Simulation summary

- KBaGeO3F in P-6m2: LAK electron effective mass m* 0.54 mₑ
- monoclinic CuLiRbAs in P21/m, #11, biaxial ε∥ = +1%, (001) plane: TASK electron effective mass m* 0.35 mₑ
- orthorhombic C2HCl5 in Pnma, #62, uniaxial [001] strain of +2.4%, laterally clamped: HSE06+D3(BJ) electron effective mass m* 1.79 mₑ
- tetragonal Al3CuP2Te2 in P-4m2, #115: r²SCAN electron effective mass m* 0.40 mₑ
- triclinic PPbF7 in P-1, #2: HSE electron effective mass m* 1.24 mₑ
- trigonal AlBaGeH in P3m1, #156: TASK electron effective mass m* 0.46 mₑ
- monoclinic AgSbS16F6 in C2/c, #15: r²SCAN+D3(BJ) (remark: doubtful) electron effective mass m* 2.20 mₑ
- orthorhombic HfSn3O8 in C222, #21: r²SCAN electron effective mass m* 0.34 mₑ